[the RPA on formation and cohesion (on r2SCAN's orbitals)] MgIrF₆ [R-3, rhombohedral]: RPA cohesive energy = 3.93 eV/atom, random-phase-approximation (RPA) formation energy = -2.31 eV/atom
[the RPA on formation and cohesion (on r2SCAN's orbitals)] Ca8Y [I4/mmm]: RPA cohesive energy = 1.80 eV/atom, random-phase-approximation (RPA) formation energy = 0.06 eV/atom